Simulation summary

[r2SCAN meta-GGA] CMo2 (space group Pbcn), ζ-Fe2N-type structure, axes a < c < b, in shear on (100) along [001], other stresses relaxed: strain energy at 1.4% shear strain = 1.3 meV/atom, strain energy at 3.5% shear strain = 8.4 meV/atom, strain energy at 7% shear strain = 32.9 meV/atom, strain energy at 10.5% shear strain = 71.7 meV/atom, strain energy at 14% shear strain = 122.0 meV/atom, strain energy at 15.8% shear strain = 150.1 meV/atom
[r2SCAN meta-GGA] NiSi2 (space group Fm-3m), fluorite-type structure, in tension along [110], other stresses relaxed: energy relative to the unstrained structure at 15% tensile strain = 112.3 meV/atom
[DFT (PBEsol)] Co (space group P63/mmc), in uniaxial strain normal to (11-20), lateral lattice held (remark: past the first instability in PBEsol): energy relative to the unstrained structure at 48% tensile strain = 870.5 meV/atom, energy relative to the unstrained structure at 49.5% tensile strain = 904.3 meV/atom, energy relative to the unstrained structure at 50.2% tensile strain = 921.3 meV/atom, energy relative to the unstrained structure at 51% tensile strain = 938.4 meV/atom, energy relative to the unstrained structure at 54% tensile strain = 1006.0 meV/atom, energy relative to the unstrained structure at 57% tensile strain = 1073.3 meV/atom
[r2SCAN meta-GGA] Ge (space group Fd-3m), ordered alloy with Be on 1 of 16 Ge sites, neutral Ge15Be cell of symmetry F-43m, in shear on (111) along [11-2], other stresses relaxed: strain energy at 21% shear strain = 88.8 meV/atom, strain energy at 24.5% shear strain = 117.8 meV/atom, strain energy at 28% shear strain = 148.5 meV/atom, strain energy at 31.5% shear strain = 180.2 meV/atom, strain energy at 35% shear strain = 212.4 meV/atom, strain energy at 38.5% shear strain = 245.1 meV/atom